[ωB97M-V//r2SCAN+rVV10] SiOCH, modeled as methylated amorphous SiO2 with 2.8 Si-CH3 and 1.4 OH per nm², reaction nPrCOOH → C4H7O2* + H* (by O-H scission, opening one of the surface's Si-O bonds; nPrCOOH = butanoic acid), simulation cell cross-section 1.45 nm² (remark: r2SCAN+rVV10 missed its lab check on barriers; one patch of a glass that a learned potential made; the slab may have a lower form): ETS − EIS, with the adsorbed state as initial state (IS) = 1.74 eV, ETS relative to the separated reactants = 0.76 eV